DFT results

## an O vacancy with added Cl near the interface of orthorhombic Hf0.5Zr0.5O2(100) on amorphous Al2O3, 0.7 Å into the amorphous Al2O3 from interface 1
r2SCAN results
remark: one site in one model; shallow levels aren't counted
stable charge across the gap of orthorhombic Hf0.5Zr0.5O2: 1 e